Within r2SCAN meta-GGA, the (011) surface of Pd13Tl3 [Amm2] is found to have a molecular H2O adsorption energy (DFT, r2SCAN) of -0.48 eV.
the (1 0 0) MnN surface [P4/mmm, No. 123] was studied in r2SCAN meta-GGA, where its molecular H2O adsorption energy (DFT, r2SCAN) equals -0.41 eV.
the (0001) Ni2Cu49Ge6 surface [R-3, No. 148] was studied in r2SCAN meta-GGA, where its molecular H2O adsorption energy (DFT, r2SCAN) equals -0.30 eV.
the (10-10) Hf3Si2N2 surface [P63/mmc, No. 194] was studied in r2SCAN meta-GGA, where its molecular H2O adsorption energy (DFT, r2SCAN) equals -0.97 eV.
Within r2SCAN meta-GGA, the (1 0 3) Ni13Pt11 surface [I4/mmm, No. 139] is found to have a molecular H2O adsorption energy (DFT, r2SCAN) of -0.57 eV.